## Zn(pyrazine)[Pt(CN)4] at −0.4% strain
The DFT code (rVV10) results
magnitude of the SO<sub>2</sub> adsorption energy: 73.5 kJ mol⁻¹
magnitude of the CO<sub>2</sub> adsorption energy: 44.2 kJ mol⁻¹
limiting pore diameter: 4.0 Å
porosity: 53.6 %